DFT results

Compound & Space group & System & Theory & Remark & Result & expt. \\
\hline
15R-zinc monosulfide & - & Nb_Zn (site 4 of 5), 6.67% Nb substitution & DFT-HSE06 & - & calculated width of the largest electronic gap close to EF 1.188 eV; calculated energy gap between occupied and unoccupied states 0.650 eV; total spin moment ms of the cell 3 Bohr magnetons; largest local magnetic moment (spin contribution) 1.894 Bohr magnetons & undoped ZnS (phase not stated): band gap = 3.6 eV (300 K) \\
molybdenum ruthenium telluride (Mo2RuTe4) & No. 2 & (001) facet, slab thickness = 14.1 Å & HSEsol & - & calculated min. direct gap 0.645 eV & - \\
Rh-Ni compound Rh3Ni & No. 221 & Pt_Ni, 1/8 substitution & DFT-r2SCAN & doubtful & total spin moment ms of the cell 19.57 Bohr magnetons & - \\
Sr-Cu-Zn compound Sr2Cu2Zn & No. 71 & - & DFT-PBEsol & doubtful: it relaxed to a cell whose proportions differ from the given one's by over 8% & Hill shear modulus 15.87 GPa; polycrystalline Young's modulus (Hill) 40.61 GPa; Poisson's ratio (Voigt–Reuss–Hill average) 0.279; longitudinal wave velocity of the polycrystalline aggregate 3.155 km s⁻¹; transverse sound velocity vt of the polycrystalline aggregate 1.746 km s⁻¹; Debye temperature (elastic) 202.3 K & - \\
Ag4Zn2SnSiO8 & No. 1 & - & DFT-r2SCAN & - & enthalpy of formation -1.33 eV/atom & - \\
Fe-Zn compound FeZn & No. 123 & (110) facet, slab thickness = 5.4 Å & r2SCAN+rVV10 & doubtful: it includes the strain energy of another functional's geometry & surface energy γ 2.12 J/m² & - \\
In2AsSb & No. 12 & - & DFT-r2SCAN & - & minimum distance between any two atoms 2.801 Å & - \\
zirconium titanium carbide (ZrTi3C2) & No. 164 & Zr_Ti^0, 36-atom supercell & DFT-r2SCAN & - & N(E) within ~0.4 eV of EF 0.771 states/eV per atom & - \\
W-Rh-Al compound WRh3Al2 & No. 123 & (101) facet, slab thickness = 11.0 Å & HSEsol & - & work function Φ 4.03 eV & - \\
Zr-Mn-Rh compound Zr4MnRh3 & No. 123 & - & DFT-HSE06 & doubtful: it includes the strain energy of another functional's geometry & enthalpy of formation -0.59 eV/atom & - \\
Ga3AlPAs3 & No. 156 & Va_Ga^0 (next to 3 As and 1 P), 32-atom supercell & DFT-r2SCAN & - & average outward displacement of the defect's nearest neighbors -0.078 Å; greatest distance moved by any host atom 0.107 Å & - \\
W2TiSi2C5 & No. 156 & Sb_Si (site 2 of 2), 1/8 substitution & r2SCAN+SOC & doubtful: it includes the strain energy of another functional's geometry & substitution energy E_sub 2.76 eV & - \\
La-Sc compound La4Sc & No. 139 & (101) facet, slab thickness = 7.2 Å & r2SCAN+SOC & - & work function Φ 2.78 eV & - \\
In2Ga2BAs5 & No. 119 & (100) facet, slab thickness = 7.9 Å & DFT-PBEsol & - & VBM depth below vacuum 4.50 eV & - \\
Mg-Ti-Rh compound MgTi2Rh3 & No. 123 & Ti_Rh^0 (next to 4 Mg, 6 Rh and 4 Ti), vs. pure elements, 24 atoms/cell & DFT-HSE06 & doubtful: it includes the strain energy of another functional's geometry & ΔEf 3.03 eV & - \\
silver thioaluminate & No. 156 & Bi_Ag, 1/9 substitution & GW (G0W0@r2SCAN) & - & calculated energy gap between occupied and unoccupied states 0.734 eV & - \\
Zr5Ge3 & P63/mcm & Ta substituting for Zr (15-fold site), 1 in 20 & PET-OMAD-S (machine-learned potential) & - & substitution energy E_sub 1.10 eV & - \\
W2CoNi & C2/m & - & DFT-r2SCAN & - & N(E) within ~0.2 eV of EF 0.990 states/eV per atom; mean carrier speed at the Fermi energy 3.428 10⁵ m/s & - \\
MoCo3Si5 & I-4m2 & neutral Co interstitial, 36-atom cell, from the pure elements & SevenNet-l3i5 (machine-learned potential) & - & ΔEf -0.86 eV & - \\
GaAl3As4 & Cm & Ge substituting for Ga (site 1 of 2), 1 in 4 & PBEsol+D3 & doubtful: the moment doesn't fit the electron count, so bands are partly filled on this k-mesh & total spin moment ms of the cell 0.718 Bohr magnetons; largest local magnetic moment (spin contribution) 0.069 Bohr magnetons & - \\
ilmenite-type zinc metagermanate & - & Co_Zn, 25% Co substitution & TASK & - & total spin moment ms of the cell 3 Bohr magnetons; largest local magnetic moment (spin contribution) 2.679 Bohr magnetons & - \\
Ba3Sr3Ca & P63/m & Na substituting for Ca, 25% Na & DFT-PBEsol & - & N(E) within ~0.4 eV of EF 1.472 states/eV per atom & - \\
Nb3Co2Cu & P4/mmm & - & DFT-HSE06 & - & volume 14.1 A^3/atom & - \\
MgZn2S3 & P63mc & Cl substituting for S (next to 3 Mg and 1 Zn), 16.7% Cl & DSH & doubtful: the k-mesh, or the interpolation on it, may be too coarse & total spin moment ms of the cell 0.125 Bohr magnetons; largest local magnetic moment (spin contribution) 0.009 Bohr magnetons & - \\
Sr4Al2Ge2AsP & Pm & - & MACE-MPA-0 (machine-learned potential) & - & transverse sound velocity vt of the polycrystalline aggregate 2.140 km s⁻¹; Debye temperature (elastic) 230.0 K & - \\
lanthanum yttrium antimonide (LaY5Sb6) & No. 12 & Sm_Y (site 3 of 3), 1/15 substitution & DFT-PBEsol & - & N(E) within ~0.4 eV of EF 0.375 states/eV per atom; spin polarization near the Fermi level 51.76 %; total spin moment ms of the cell 5.447 Bohr magnetons; largest local magnetic moment (spin contribution) 5.496 Bohr magnetons & - \\
Ta2Ni2GeSi & No. 26 & (010) facet, slab thickness = 14.1 Å & DFT-HSE06 & - & N(E) within ~0.2 eV of EF 0.491 states/eV per atom & - \\
zirconium tin telluride (ZrSnTe4) & No. 74 & (110) facet, slab thickness = 8.4 Å & DFT-PBEsol & doubtful & N(E) within ~0.2 eV of EF 0.336 states/eV per atom & - \\
Y-Zn-Ga compound Y4Zn3Ga & No. 166 & - & DFT-PBEsol & - & enthalpy of formation -0.44 eV/atom & - \\
Mn-Ni-Al compound MnNi2Al3 & - & slab cut parallel to the (110) plane, roughly 8 Å in thickness, outermost Al sites occupied by In & DFT-PBEsol & - & work function Φ 4.26 eV & - \\
In3AlP3As & No. 8 & - & DFT (LDA) & - & calculated width of the largest electronic gap close to EF 0.828 eV; calculated energy gap between occupied and unoccupied states 0.828 eV & - \\
La-Ag-Cu compound La8AgCu2 & No. 12 & (110) facet, slab thickness = 14.8 Å & DFT-r2SCAN & - & N(E) within ~0.2 eV of EF 1.105 states/eV per atom & - \\